First-principles data

Crystal & System & Functional & Remark & Result \\
\hline
initially clean MgO(100) with 5.7 nm⁻² of O replaced, each by 2 Br & reaction O(surface) + 2 HBr(g) → 2 Br(surface) + H2O(g), 1.41 nm² slab cell & HSE06//r²SCAN+rVV10 & not checked against measurements; a rebuilt layer, which a real surface needn't reach & mean ΔE$_{rxn}$ from 2.8 nm⁻² up to this coverage -0.62 eV \\
0.9 N atoms nm⁻² on initially bare CoSi$_{2}$(111) ending in a Si-Co-Si trilayer & reaction NH3(g) → N(surface) + 3/2 H2(g), 1.10 nm² slab cell & RPBE//r²SCAN+rVV10 & not checked against measurements; a rebuilt layer, which a real surface needn't reach; r2SCAN+rVV10's magnetism here may be an artefact & coverage-averaged reaction energy, 0 → this coverage 1.19 eV \\
Ir(100) + 3.4 N/nm² (adsorbed on the bare surface) & reaction NH3(g) → N(surface) + 3/2 H2(g), 1.18 nm² slab cell & rev-vdW-DF2//r²SCAN+rVV10 & r2SCAN+rVV10 missed its lab check; a rebuilt layer, which a real surface needn't reach & coverage-averaged reaction energy, 0 → this coverage 0.56 eV \\
Ru(10-10) + 1.1 Cl/nm² (adsorbed on the bare surface) & reaction HCl(g) → Cl(surface) + 1/2 H2(g), 0.92 nm² slab cell & r²SCAN+rVV10 & this method missed its lab check; its electronic state is in doubt; r2SCAN+rVV10's magnetism here may be an artefact & coverage-averaged reaction energy, 0 → this coverage -1.85 eV \\
H-capped Si$_{0.5}$Ge$_{0.5}$(100)-(2×1) (one H per dimer atom) after uptake of 2.4 HCl per nm² & reaction HCl(g) → HCl(surface, split or whole), 1.23 nm² slab cell & (RPA+rSE)@PBEsol//r²SCAN+rVV10 & r2SCAN+rVV10 missed its lab check on metals; a rebuilt layer, which a real surface needn't reach; one random arrangement of the alloy & coverage-averaged reaction energy, 0 → this coverage -1.00 eV \\
(1-102) surface of α-Al$_{2}$O$_{3}$ with 4.1 HF per nm² adsorbed on the clean surface & reaction HF(g) → HF(surface, split or whole), 1.22 nm² slab cell & r²SCAN+rVV10 & not checked against measurements & coverage-averaged reaction energy, 0 → this coverage -2.31 eV; mean ΔE$_{rxn}$ from 1.6 nm⁻² up to this coverage -2.31 eV \\
4H-SiC(11-20) with 14.9 S per nm² adsorbed onto the initially bare surface & reaction 1/2 S2(g) → S(surface), 1.07 nm² slab cell & RPBE//r²SCAN+rVV10 & r2SCAN+rVV10 missed its lab check on metals; a rebuilt layer, which a real surface needn't reach & coverage-averaged reaction energy, 0 → this coverage -0.98 eV; mean ΔE$_{rxn}$ from 7.5 nm⁻² up to this coverage -0.22 eV \\
initially clean m-WO$_{3}$(001) after O → 2 Br exchange at 5.5 O sites per nm² & reaction O(surface) + 2 HBr(g) → 2 Br(surface) + H2O(g), 1.08 nm² slab cell & rev-vdW-DF2//r²SCAN+rVV10 & not checked against measurements; a rebuilt layer, which a real surface needn't reach & coverage-averaged reaction energy, 0 → this coverage -0.24 eV; mean ΔE$_{rxn}$ from 3.7 nm⁻² up to this coverage 0.80 eV \\
Rh(100) + 10.5 N/nm² (adsorbed on the bare surface) & reaction 1/2 N2(g) → N(surface), 1.15 nm² slab cell & r²SCAN+rVV10 & this method missed its lab check; a rebuilt layer, which a real surface needn't reach; its electronic state is in doubt; r2SCAN+rVV10's magnetism here may be an artefact & coverage-averaged reaction energy, 0 → this coverage -0.20 eV; mean ΔE$_{rxn}$ from 7.0 nm⁻² up to this coverage 0.74 eV \\
initially bare rutile-phase SnO$_{2}$(110) with O replaced by F (2 F per O) at an areal density of 7.0 O nm⁻² & reaction O(surface) + F2(g) → 2 F(surface) + 1/2 O2(g), 1.29 nm² slab cell & RPBE//r²SCAN+rVV10 & not checked against measurements; a rebuilt layer, which a real surface needn't reach; sensitive to the slab's thickness & coverage-averaged reaction energy, 0 → this coverage -3.93 eV \\
Cu(100) + 11.8 F/nm² (adsorbed on the bare surface) & reaction 1/2 F2(g) → F(surface), 1.01 nm² slab cell & rev-vdW-DF2//r²SCAN+rVV10 & r2SCAN+rVV10 missed its lab check; a rebuilt layer, which a real surface needn't reach & coverage-averaged reaction energy, 0 → this coverage -2.74 eV; mean ΔE$_{rxn}$ from 7.9 nm⁻² up to this coverage -2.43 eV \\
W(110) + 7.1 I/nm² (adsorbed on the bare surface) & reaction HI(g) → I(surface) + 1/2 H2(g), 0.85 nm² slab cell & rev-vdW-DF2//r²SCAN+rVV10 & r2SCAN+rVV10 missed its lab check & coverage-averaged reaction energy, 0 → this coverage -2.10 eV \\
Nb(110) + 6.5 N/nm² (adsorbed on the bare surface) & reaction 1/2 N2(g) → N(surface), 0.92 nm² slab cell & rev-vdW-DF2//r²SCAN+rVV10 & r2SCAN+rVV10 missed its lab check; a rebuilt layer, which a real surface needn't reach & coverage-averaged reaction energy, 0 → this coverage -2.68 eV; mean ΔE$_{rxn}$ from 4.3 nm⁻² up to this coverage -2.49 eV \\
NH$_{2}$/H-terminated GaN(10-10) (NH$_{2}$ on every top Ga, H on every top N) with 2.0 HCl nm⁻² adsorbed & reaction HCl(g) → HCl(surface, split or whole), 0.99 nm² slab cell & HSE06//r²SCAN+rVV10 & not checked against measurements & coverage-averaged reaction energy, 0 → this coverage -1.48 eV; mean ΔE$_{rxn}$ from 1.0 nm⁻² up to this coverage -1.60 eV \\
Au(100) + 0.7 Cl/nm² (adsorbed on the bare surface) & reaction Cl(g) → Cl(surface), 1.34 nm² slab cell & r²SCAN+rVV10 & this method missed its lab check & coverage-averaged reaction energy, 0 → this coverage -2.88 eV \\
bixbyite Y$_{2}$O$_{3}$(111) with 3.1 O nm⁻² substituted by S, starting from the clean surface & reaction O(surface) + H2S(g) → S(surface) + H2O(g), 1.94 nm² slab cell & RPA@PBEsol//r²SCAN+rVV10 & not checked against measurements & coverage-averaged reaction energy, 0 → this coverage -0.04 eV \\